With DFT (r2SCAN), we obtain for TiBaTeO$_6$ (space group P312, trigonal) an average on-site harmonic force constant for barium of 82 N/m, an average on-site harmonic force constant for titanium of 360 N/m, an average on-site harmonic force constant for tellurium of 733 N/m and an average on-site harmonic force constant for oxygen of 224 N/m. With r²SCAN+rVV10, we obtain for VBSe3 (space group R-3) an average on-site harmonic force constant for vanadium of 124 N/m, an average on-site harmonic force constant for boron of 217 N/m and an average on-site harmonic force constant for selenium of 141 N/m. With r²SCAN+rVV10, we obtain for ThAg$_2$Ba$_2$Se$_5$ (space group C2/m, monoclinic) an average on-site harmonic force constant for silver of 59 N/m, an average on-site harmonic force constant for barium of 60 N/m, an average on-site harmonic force constant for thorium of 153 N/m and an average on-site harmonic force constant for selenium of 90 N/m. With r²SCAN+rVV10, we obtain for chalcopyrite-type zinc tin antimonide an average on-site harmonic force constant for zinc of 92 N/m, an average on-site harmonic force constant for tin of 139 N/m and an average on-site harmonic force constant for antimony of 134 N/m. Calculations on Tl2Te3O7 (space group P-1) with DFT (r2SCAN) yield an average on-site harmonic force constant for thallium of 48 N/m, an average on-site harmonic force constant for tellurium of 429 N/m and an average on-site harmonic force constant for oxygen of 186 N/m. With DFT (r2SCAN), we obtain for Ba$_5$B$_4$TeO$_{14}$ (space group P4/mnc, tetragonal) an average on-site harmonic force constant for barium of 106 N/m, an average on-site harmonic force constant for boron of 600 N/m, an average on-site harmonic force constant for tellurium of 710 N/m and an average on-site harmonic force constant for oxygen of 280 N/m. Calculations on zinc germanium nitride (space group I$\bar{4}$2d, tetragonal) with DFT (r2SCAN) yield an average on-site harmonic force constant for zinc of 166 N/m, an average on-site harmonic force constant for germanium of 445 N/m and an average on-site harmonic force constant for nitrogen of 314 N/m. Calculations on GaHf$_3$C$_2$ (space group P6$_3$/mmc, hexagonal) with DFT (r2SCAN) yield an average on-site harmonic force constant for hafnium of 273 N/m, an average on-site harmonic force constant for gallium of 80 N/m and an average on-site harmonic force constant for carbon of 241 N/m.